Computed values

r2SCAN+rVV10 predicts that the etch step (*O)2SiF2 + HBr(g) → (*O)SiBrF2 + *OH (HBr breaking the Si-O back bond) on hydroxylated α-quartz SiO₂(0001) (9.7 geminal silanols/nm²) (1.44 nm² cell) (remark: charges from the smooth valence density) has a Bader charge of the reacting O atom at the transition state of -1.52 e, a Bader charge of the reacting Si atom at the transition state of 3.16 e, a Bader charge of the reacting Br atom at the transition state of -0.65 e and a Bader charge of the reacting H atom at the transition state of 0.67 e.